Within rev-vdW-DF2, Mo(111) slab with a BH adsorbate layer (periodic surface cell of 1.2 square nanometres) is found to have an E_f per adsorbate at 20.0 nm⁻² (average, referenced to BH3(g) and H2(g)) of -1.80 eV and an E_f per adsorbate at 22.5 nm⁻² (average, referenced to BH3(g) and H2(g)) of -1.68 eV.

Within DFT-PBEsol, perovskite-phase BaSnO3 (coherently strained (001) film, biaxial ε_∥ = 0%, I4/mcm symmetry, referred to pseudocubic axes with b ≥ a) (remark: the same calculation in r2SCAN+rVV10 missed its lab check; its symmetry isn't settled; r2SCAN+rVV10 missed a lab check of how strain shifts anatase's soft mode) is found to have an ω_soft (E ∥ a) of 126 1/cm, a soft TO mode frequency for E ∥ b of 124 1/cm and a c-axis soft-mode frequency of 124 1/cm.

La/Sc co-doped o-HfO2 (nonpolar Pbcn, 6.25 cation% La, 6.25 cation% Sc, 3.12% of O sites vacant for charge compensation) (fully relaxed, single Hf28La2Sc2O62 SQS) was studied in r²SCAN+rVV10, where its volume per cation site equals 36.53 Å3.

Within B2GP-PLYP-D3(BJ)//ωB97X-D3(BJ), the gas-phase dissociative electron attachment e⁻ + MgH(OMe) → Mg(OMe) + H⁻ (remark: not checked against measurements) is found to have an E_th (thermochemical, 0 K) of 2.35 eV.

Within transition-state theory on PBE0-D3(BJ), the gas-phase reaction HfCl3(OMe) → HfHCl3 + HCHO (remark: not checked against measurements; the saddle lies below the separated products) is found to have a log10 of the high-pressure-limit rate constant in s⁻¹ at 200 °C of -15.3, a log10 of the high-pressure-limit rate constant in s⁻¹ at 300 °C of -10.2 and a log10 of the high-pressure-limit rate constant in s⁻¹ at 400 °C of -6.5.

Cl occupying Si sites at a symmetric tilt boundary in C11b MoSi2 (boundary plane (112), tilt axis [1-10]) (solute coverage of 1.22 nm⁻²) was studied in PBEsol + Landauer transport (remark: the same calculation in r2SCAN missed its lab check on pure metals' clean boundaries; may not be converged; sensitive to the cell, as the crystal has few channels), where its impurity-induced excess boundary resistance (resistance × area) equals 2.3 fΩ m², its RA equals 16.0 fΩ m², its mean electron reflectivity equals 69.7 % and its conductance per area from the Landauer formula equals 0.04365 ×10¹⁵ S/m².

An O atom (bonded to 2 In and 2 Zn; to 2 In and 1 Zn without the defect; 3.40 Å from the defect) at interstitial H (charge +1; as a hydroxyl; nearest metals In at 2.8 Å, Zn at 2.9 Å, In at 3.0 Å, Zn at 3.0 Å and In at 3.1 Å) in a-InGaZnO4 at a low density of 5.24 g/cm³ was studied in LAK on r²SCAN geometries (remark: such values missed their lab check; a learned potential made the glass; includes a lasting rearrangement of the glass), where its ¹⁷O quadrupole coupling constant (C_Q) equals 1.42 MHz.

a single Ru adatom on TiN(111) with 1 ML of O occupying the sites of the next N layer was studied in RPBE (remark: the same calculation in r2SCAN+rVV10 missed its lab check on barriers; an idealized termination), where its activation energy for adatom hopping along the easiest direction equals 0.618 eV.

Rh(CH2CHCH2)3 adsorbed on the Rh(111) surface was studied in optB88-vdW//rev-vdW-DF2 (remark: the same calculation in rev-vdW-DF2 missed its lab check on binding energies), where its free energy of adsorption with harmonic vibrational contributions at 200 °C and 10 Pa equals -0.02 eV, its free energy of adsorption with harmonic vibrational contributions at 300 °C and 10 Pa equals 0.25 eV and its free energy of adsorption with harmonic vibrational contributions at 400 °C and 10 Pa equals 0.52 eV.

An O atom (in a molecule with no bond to the surface; bonded to C and Si; accepting an H bond from O) of intact adsorbed SiMe3(OEt) on non-crystalline SiO2 carrying 4.1 OH per nm² of surface (surface concentration Γ = 0.69 nm⁻²) was studied in PBEsol ΔSCF on r²SCAN+rVV10 geometries (remark: its lab check passed, but had no case like this; one small patch, and a learned potential made the glass; the surface is metastable, as it has a lower form), where its binding energy E_b of the oxygen 1s level with respect to the vacuum level of the surface without adsorbates (calibrated to one measured line) equals 537.63 eV and its oxygen 1s core-electron binding energy shift (ΔCEBE) from the same level in the substrate equals -0.53 eV.

An O atom (bonded to 2 In and 1 Ga; 2.80 Å from the defect) at an O vacancy holding one H (charge -1; as H on metal; the missing O was bonded to 4 In; nearest metals In at 2.0 Å, In at 2.1 Å, In at 2.2 Å, In at 2.8 Å and Ga at 3.3 Å) in indium gallium oxide (amorphous, 1 In per 2 Ga) was studied in DFT (r2SCAN) (remark: such values missed their lab check; a learned potential made the glass; metals trap two of the electrons, and in HSE06 such forms are almost never as stable as charge +1), where its ¹⁷O quadrupole coupling constant (C_Q) equals 5.52 MHz and its electric-field-gradient (EFG) asymmetry η equals 0.10.

Within r²SCAN ΔSCF on r²SCAN+rVV10 geometries, a C atom (bonded to 2 H and 2 C; one of 2 alike) of intact adsorbed BuSH on OH-terminated m-HfO2(-111) (terminal OH: 2.3 nm⁻², bridging OH: 2.3 nm⁻²) (surface concentration Γ = 0.76 nm⁻²) (remark: not checked against measurements) is found to have a core-level C 1s binding-energy shift (relative to C bonded to 2 H and 2 C in gaseous BuSH, 1.52 and 1.53 Å from its heavy neighbours) of -0.80 eV, an initial-state part of the C 1s shift (relative to C bonded to 2 H and 2 C in gaseous BuSH, 1.52 and 1.53 Å from its heavy neighbours) of 0.28 eV and a final-state (screening) part of the C 1s shift (relative to C bonded to 2 H and 2 C in gaseous BuSH, 1.52 and 1.53 Å from its heavy neighbours) of -1.08 eV.

The reaction C3H9OSi* + H* → C3H10OSi at a full inhibitor layer of hexamethyldisilazane (bound by SiMe3(NHSiMe3) + H* → SiC3H9* + SiC3H11N; 2.7 per nm²) on non-crystalline Al2O3 with 7.2 surface OH groups per square nanometer (1.11 nm² periodic slab model) was studied in transition-state theory on HSE06-D3(BJ)//r²SCAN+rVV10 (remark: r2SCAN+rVV10 missed its lab check on layers' densities and losses; one patch of a glass that a learned potential made; the slab has a lower form), where its Arrhenius activation energy E_a,f of the forward step, T = 250 °C equals 0.39 eV, its log10 of the forward reaction rate constant in s⁻¹, T = 250 °C equals 9.2, its log10(k_rev/s⁻¹) at 250 °C equals 12.5, its Arrhenius desorption energy E_des of the gaseous product, T = 250 °C equals 1.07 eV and its base-10 logarithm of the product desorption rate constant in s⁻¹ at 250 °C equals 8.4.

Within BEEF-vdW on rev-vdW-DF2 geometries, an ordered monolayer of the aminosilane C22H49NSi (O-H* + R-SiMe2(NMe2) → O-SiMe2R* + HNMe2, R = octadecyl) on 4H-SiC(0001), with one OH on each top Si atom (remark: this kind of calculation missed its lab check; on the hexagonally stacked one of this polytype's two terraces) is found to have a SAM packing density with the lowest energy per adsorbate (2.04 vs 2.44 vs 3.05) of 2.04 molecules/nm².

Within LAK ΔSCF on r²SCAN geometries, an In atom (with a share of the trapped electrons; neighbours O at 2.13, 2.18, 2.20 and 2.26 Å; nearest metal Ga at 2.65 Å; 4.54 Å from the defect) at interstitial H (charge -1; as a hydroxyl; nearest metals Ga at 2.4 Å, In at 2.4 Å, Ga at 2.6 Å, Ga at 2.7 Å and Ga at 3.3 Å) in amorphous In-Ga-Zn oxide (In:Ga:Zn = 1:4:1) (remark: not checked against measurements; a learned potential made the glass; metals trap two of the electrons, and in HSE06 such forms are almost never as stable as charge +1; includes a lasting rearrangement of the glass; without the cell's charged background, about 0.2 eV higher per unit of positive charge) is found to have a XPS chemical shift ΔE_b of the In 3d level relative to its mean in the defect-free film of -0.60 eV.

Within r²SCAN + SOC + Boltzmann transport with a constant mean free path, Zr5Al4 (space group P63/mcm) (r2SCAN-optimized geometry) (remark: not checked against measurements) is found to have an orbital magnetoresistance with the field perpendicular to the current (three-axis average, field × mean free path = 100 T nm) of 3.3 %, an orbital magnetoresistance with the field perpendicular to the current (three-axis average, field × mean free path = 1000 T nm) of 54 %, an orbital Δρ/ρ (B ∥ I, three-axis average, Bℓ = 100 T nm) of 1.4 % and an orbital Δρ/ρ (B ∥ I, three-axis average, Bℓ = 1000 T nm) of 17 %.

Within RPBE ΔSCF on r²SCAN+rVV10 geometries, a Br atom (bonded to Al and 2 Ni of the surface) of adsorbed atomic Br on clean NiAl(110) surface (surface concentration Γ = 1.08 nm⁻²) (remark: not checked against measurements) is found to have a Br 3d5/2 binding energy shift relative to Br bonded to H in gas-phase HBr (work function of the adsorbate-free surface added) of -3.45 eV.

One H2O molecule in vitreous HfAl2O5 was studied in transition-state theory on r²SCAN on r²SCAN+rVV10 geometries (remark: not checked against measurements; a learned potential made the glass; for the intact gas, which may also react with the glass; may be too low, as a cell with no path isn't counted; uncertain by an order of magnitude or more; a real film may be far more permeable; in some cells the gas reacts beyond the saddle), where its log10 P (P in mol m⁻¹ s⁻¹ Pa⁻¹, dilute gas, 200 °C, median of 2 cells) equals -37.3 and its log10 P (P in mol m⁻¹ s⁻¹ Pa⁻¹, dilute gas, 400 °C, median of 2 cells) equals -31.1.

the neutral Cl loss channel in DEA to gaseous GaCl(NH3) leaving Ga(NH3)⁻ as a loosely bound complex was studied in B2GP-PLYP-D3(BJ)//ωB97X-D3(BJ) (remark: not checked against measurements), where its E_th (thermochemical, 0 K) equals 4.76 eV.

Within HSE06-D3//r²SCAN+rVV10, TiBr4/hydroxylated m-ZrO2(-111), bridging OH density 4.5 nm⁻² (molecularly adsorbed at 0.75 per nm²) (remark: not checked against measurements; a bond of the surface opens) is found to have an adsorption energy E_ads (negative = exothermic) of -3.41 eV.

Within rev-vdW-DF2, CH3C(C)CHC(C)CH3 on O/Ru(0001) at an O precoverage of 9.8 atoms/nm² (periodic surface cell of 1.02 square nanometres) is found to have a q_ads (Bader) of -0.45 e, a ΔWF on adsorption of -1.38 eV and a highest unscaled harmonic adsorbate frequency ω_max of 3067 1/cm.

Ni(111): cyclo[CH2CH2CH2CHCH]* → cyclo[CH2CH2CHCHCH]* + H* was studied in rev-vdW-DF2, where its r(C···H) of the scissile bond in the transition structure equals 1.48 angstrom, its modulus of the imaginary harmonic frequency of the transition structure on a rigid slab equals 870 1/cm, its net adsorbate charge at the transition state from Bader analysis equals -0.24 e and its ZPE correction to the forward barrier equals -0.16 eV.

A Cr interstitial in 2H-WS2 was studied in hybrid DFT (HSE06) (remark: a lower state may be missing; a charge may not be stable; a further charge may be stable; this method missed its lab check), where its highest stable charge state equals 2 e.

Within PBEsol + Boltzmann transport with a constant mean free path, Mo3S3Br (space group R-3) (r2SCAN structure) (remark: the same calculation in r2SCAN missed its lab check; a component's sign depends on the scattering that is assumed) is found to have an ordinary Hall coefficient for B ∥ a and ω_cτ ≪ 1 at 295 K (R_H < 0 for electrons) of 2.33 ×10⁻¹⁰ m³/C, a normal Hall coefficient at 295 K in a weak magnetic field parallel to c (negative for n-type conduction) of -1.17 ×10⁻¹⁰ m³/C and a directionally averaged low-field Hall coefficient R_0 at T = 295 K of 1.16 ×10⁻¹⁰ m³/C.